Simulation summary

- V_O + N near the interface of m-HfO$_2$(001) on amorphous SiO$_2$, d = 5.9 Å from interface 1 into m-HfO$_2$: TASK (remark: one site in one model; one charge is only metastable; the same calculation in HSE06 missed its lab check) (+4/+3) charge transition level above the VBM of monoclinic HfO$_2$ -0.02 eV